{"compound": "alpha-gallium(III) oxide", "space_group": "R-3c", "system": "Ga-site Sb, uncharged defects at 1E20/cm3, 300 K, relaxation-time approx.", "method": "PBEsol (partly with r2SCAN force constants) + T-matrix and Boltzmann transport", "remark": "the same calculation in r2SCAN missed its lab check", "phonon frequency (below which 50% of the heat is carried) [THz]": 2.4, "phonon mean free path (below which 50% of the heat is carried) [nm]": 58}